DFT results

iron diantimonide(010) [Pnnm, #58], slab thickness = 9.8 Å / DFT (PBE) / surface energy 0.9 J/m2
Al2NP(11-20) [R-3m, #166], slab thickness = 6.3 Å / DFT (PBEsol) / surface energy 0.5 J/m2
ordered Zr0.2Ti0.8N(100) [C2/m, #12], slab thickness = 13.1 Å / DFT (PBEsol) / surface energy 2.9 J/m2
Zn5SSe3Te(010) [Imm2, #44], slab thickness = 6.0 Å / DFT (PBE) (remark: doubtful: it includes the strain energy of another functional's geometry) / surface energy 0.4 J/m2
ordered Ga0.5Al0.5As(010) [Cm, #8], slab thickness = 4.0 Å / PET-MAD-S 1.6+D3(BJ) (machine-learned potential) / surface energy 0.7 J/m2
MgSnSTe(11-20) [R3m, #160], slab thickness = 18.3 Å / SevenNet-l3i5 (machine-learned potential) / surface energy 0.3 J/m2
SnSiO4 [Pmn21], (100) surface, 5.9 Å film / DFT (LDA) / surface energy 1.3 J/m2
NaCl-type yttrium bismuthide(001), slab thickness = 12.7 Å / DFT (PBE) / surface energy 0.5 J/m2
L12 AuTi3(111), slab thickness = 11.6 Å / EAM (force field) / surface energy 1.1 J/m2
TiTaNbC3(11-20) [P3m1, #156], slab thickness = 7.7 Å / PET-MAD-S 1.6 (machine-learned potential) / surface energy 3.7 J/m2
rock-salt SrO [Fm-3m], (110) surface, 5.4 Å film / DFT (PBEsol) / surface energy 1.4 J/m2
Ta3Ge2Si4 [C2], (001) surface, 13.3 Å film / DFT (PBE) / surface energy 2.0 J/m2